DFT results

Calculations on CaLaCu2 (space group No. 225) with DFT (r2SCAN) yield an interband ε2 (0.5 eV) of 57, an interband ε2 (0.75 eV) of 54, an interband ε2 (1 eV) of 24, an interband ε2 (1.25 eV) of 13, an interband ε2 (1.5 eV) of 9.1 and an interband ε2 (2 eV) of 7.6.
With DFT (r2SCAN), we obtain for La3YPt8 (space group No. 160) an interband ε2 (3 eV) of 18 and an interband ε2 (5 eV) of 9.1.
With DFT (r2SCAN), we obtain for SrCuAuSi2 (space group No. 119) an interband ε2 (3 eV) of 13 and an interband ε2 (5 eV) of 5.9.
With DFT (r2SCAN), we obtain for Co2AuZn3 (space group No. 65) an interband ε2 (0.5 eV) of 42, an interband ε2 (0.75 eV) of 23, an interband ε2 (1 eV) of 15, an interband ε2 (1.25 eV) of 15, an interband ε2 (1.5 eV) of 18 and an interband ε2 (2 eV) of 19.
With DFT (r2SCAN), we obtain for La3Mg3Pt2Au (space group No. 189) an interband ε2 (0.5 eV) of 85, an interband ε2 (0.75 eV) of 43, an interband ε2 (1 eV) of 35, an interband ε2 (1.25 eV) of 25, an interband ε2 (1.5 eV) of 23 and an interband ε2 (2 eV) of 17.
Calculations on AgPdSe2 (space group No. 160) with DFT (r2SCAN) yield an interband ε2 (3 eV) of 5.3 and an interband ε2 (5 eV) of 5.0.
Calculations on Ba2AuGa5 (space group No. 63) with DFT (r2SCAN) yield an interband ε2 (3 eV) of 15 and an interband ε2 (5 eV) of 5.4.
With DFT (r2SCAN), we obtain for NiAg2Zn5 (space group No. 139) an interband ε2 (3 eV) of 13 and an interband ε2 (5 eV) of 5.1.
With DFT (r2SCAN), we obtain for Zr2Zn2Ga (space group P4/mbm) an interband ε2 (0.5 eV) of 34, an interband ε2 (0.75 eV) of 22, an interband ε2 (1 eV) of 25, an interband ε2 (1.25 eV) of 29, an interband ε2 (1.5 eV) of 28 and an interband ε2 (2 eV) of 23.
Calculations on Ag2NiO3 (space group No. 164) with r²SCAN+U yield an interband ε2 (3 eV) of 1.6 and an interband ε2 (5 eV) of 3.4.
Calculations on Te3Se (space group Cmmm) with r²SCAN+rVV10 yield an interband ε2 (0.5 eV) of 99, an interband ε2 (0.75 eV) of 34, an interband ε2 (1 eV) of 15, an interband ε2 (1.25 eV) of 8.2, an interband ε2 (1.5 eV) of 5.0 and an interband ε2 (2 eV) of 2.5.
Calculations on HgGeSe (space group No. 12) with r²SCAN+rVV10 yield an interband ε2 (3 eV) of 13 and an interband ε2 (5 eV) of 9.4.
With DFT (r2SCAN), we obtain for SrRh2GeP (space group No. 107) an interband ε2 (0.5 eV) of 20, an interband ε2 (0.75 eV) of 29, an interband ε2 (1 eV) of 26, an interband ε2 (1.25 eV) of 17, an interband ε2 (1.5 eV) of 14 and an interband ε2 (2 eV) of 14.
With DFT (r2SCAN), we obtain for CaPtGe (space group No. 62) an interband ε2 (3 eV) of 9.7 and an interband ε2 (5 eV) of 7.1.
With DFT (r2SCAN), we obtain for ZrAgAl (space group Cmcm) an interband ε2 (3 eV) of 14 and an interband ε2 (5 eV) of 9.8.
With DFT (r2SCAN), we obtain for Mg5PdAg4 (space group No. 123) an interband ε2 (0.5 eV) of 61, an interband ε2 (0.75 eV) of 29, an interband ε2 (1 eV) of 10, an interband ε2 (1.25 eV) of 5.9, an interband ε2 (1.5 eV) of 6.0 and an interband ε2 (2 eV) of 10.
Calculations on YSc2Pd4Ga (space group No. 166) with DFT (r2SCAN) yield an interband ε2 (0.5 eV) of 128, an interband ε2 (0.75 eV) of 51, an interband ε2 (1 eV) of 33, an interband ε2 (1.25 eV) of 18, an interband ε2 (1.5 eV) of 16 and an interband ε2 (2 eV) of 9.9.
With DFT (r2SCAN), we obtain for MgNi2Ge (space group No. 63) an interband ε2 (3 eV) of 11 and an interband ε2 (5 eV) of 7.7.
Calculations on Cr2MnCo (space group Pmmm) with DFT (r2SCAN) yield an interband ε2 (3 eV) of 27 and an interband ε2 (5 eV) of 9.3.
With DFT (r2SCAN), we obtain for Pt12Ga3Sn (space group No. 123) an interband ε2 (0.5 eV) of 17, an interband ε2 (0.75 eV) of 18, an interband ε2 (1 eV) of 27, an interband ε2 (1.25 eV) of 30, an interband ε2 (1.5 eV) of 32 and an interband ε2 (2 eV) of 47.
With DFT (r2SCAN), we obtain for Sc2Sn3 (space group No. 43) an interband ε2 (3 eV) of 18 and an interband ε2 (5 eV) of 9.5.
With DFT (r2SCAN), we obtain for Y2AlGe2 (space group No. 127) an interband ε2 (0.5 eV) of 43, an interband ε2 (0.75 eV) of 25, an interband ε2 (1 eV) of 18, an interband ε2 (1.25 eV) of 19, an interband ε2 (1.5 eV) of 20 and an interband ε2 (2 eV) of 26.
With DFT (r2SCAN), we obtain for YCu2Zn10 (space group Fmmm) an interband ε2 (3 eV) of 18 and an interband ε2 (5 eV) of 5.7.
With DFT (r2SCAN), we obtain for MgAgAl2 (space group No. 63) an interband ε2 (3 eV) of 18 and an interband ε2 (5 eV) of 2.3.
Calculations on Y3IrPt2Sn3 (space group No. 189) with DFT (r2SCAN) yield an interband ε2 (3 eV) of 17 and an interband ε2 (5 eV) of 9.3.
With DFT (r2SCAN), we obtain for Ca5Bi3O12 (space group No. 189) an interband ε2 (0.5 eV) of 0.48, an interband ε2 (0.75 eV) of 0.17, an interband ε2 (1 eV) of 0.07, an interband ε2 (1.25 eV) of 0.03, an interband ε2 (1.5 eV) of 0.00 and an interband ε2 (2 eV) of 0.00.
Calculations on PdTi2Se6 (space group C2/m) with r²SCAN+rVV10 yield an interband ε2 (0.5 eV) of 19, an interband ε2 (0.75 eV) of 12, an interband ε2 (1 eV) of 13, an interband ε2 (1.25 eV) of 9.4, an interband ε2 (1.5 eV) of 6.6 and an interband ε2 (2 eV) of 8.2.
With DFT (r2SCAN), we obtain for YRhSi (space group No. 62) an interband ε2 (0.5 eV) of 33, an interband ε2 (0.75 eV) of 33, an interband ε2 (1 eV) of 32, an interband ε2 (1.25 eV) of 22, an interband ε2 (1.5 eV) of 18 and an interband ε2 (2 eV) of 14.
Calculations on Ca6Au5P (space group No. 65) with DFT (r2SCAN) yield an interband ε2 (0.5 eV) of 71, an interband ε2 (0.75 eV) of 33, an interband ε2 (1 eV) of 21, an interband ε2 (1.25 eV) of 13, an interband ε2 (1.5 eV) of 16 and an interband ε2 (2 eV) of 9.8.
With DFT (r2SCAN), we obtain for LaInGe2 (space group No. 123) an interband ε2 (3 eV) of 12 and an interband ε2 (5 eV) of 6.6.
With DFT (r2SCAN), we obtain for Y2Ni3ZnSn4 (space group No. 115) an interband ε2 (0.5 eV) of 46, an interband ε2 (0.75 eV) of 29, an interband ε2 (1 eV) of 18, an interband ε2 (1.25 eV) of 14, an interband ε2 (1.5 eV) of 13 and an interband ε2 (2 eV) of 16.
Calculations on Sr3Mg2Al9 (space group No. 71) with DFT (r2SCAN) yield an interband ε2 (3 eV) of 16 and an interband ε2 (5 eV) of 3.2.